ordered SbGaSe2Te0.5S0.5 in Pm, no. 6
functional: r2SCAN+rVV10
electronic DOS in a window of about ±0.4 eV centered on the Fermi energy: 0.221 states/eV per atom

HfNbCN in P3m1, no. 156, tungsten replacing niobium (W_Nb), doped with 25% tungsten
functional: revPBE
remark: doubtful
electronic DOS in a window of about ±0.4 eV centered on the Fermi energy: 0.268 states/eV per atom

TiNb2Mo2N5 in P3m1, neutral Ti-on-Mo antisite (site 1 of 2), 40-atom cell
functional: DFT (PBE)
electronic DOS in a window of about ±0.4 eV centered on the Fermi energy: 0.321 states/eV per atom

Ti3PdSi4 (titanium palladium silicide) in Pm, no. 6, bismuth replacing silicon (Bi_Si) (site 4 of 4), doped with 12.5% bismuth
functional: optB88-vdW
electronic DOS in a window of about ±0.4 eV centered on the Fermi energy: 0.601 states/eV per atom

ZrTiS3Se in P3m1, As substituting for S (site 2 of 3), 1 in 12
functional: DFT-LDA
electronic DOS in a window of about ±0.4 eV centered on the Fermi energy: 0.325 states/eV per atom

Co3Ni3Cd2N2 in Pmmm, O substituting for N (next to 4 Co and 2 Ni), 25% O
functional: revPBE
electronic DOS in a window of about ±0.4 eV centered on the Fermi energy: 0.823 states/eV per atom
spin polarization around the Fermi energy: -52.85 %
total spin magnetic moment of the cell: 7.506 Bohr magnetons
maximum local spin moment: 1.146 Bohr magnetons

Ni2SeS in P3m1
functional: DFT (r2SCAN)
electronic DOS in a window of about ±0.4 eV centered on the Fermi energy: 0.654 states/eV per atom

ordered Mg0.2Cd0.8O in C2/m, no. 12, indium replacing cadmium (In_Cd) (site 2 of 2), 1/12 substitution
functional: DFT (PBEsol)
electronic DOS in a window of about ±0.4 eV centered on the Fermi energy: 0.044 states/eV per atom